Al<sub>5</sub>As<sub>2</sub>Sb<sub>3</sub> in R3m, neutral aluminum vacancy (VAl) (site 5 of 5), 40-atom simulation cell
functional: DFT (LDA)
largest local magnetic moment (spin contribution): 0.516 μB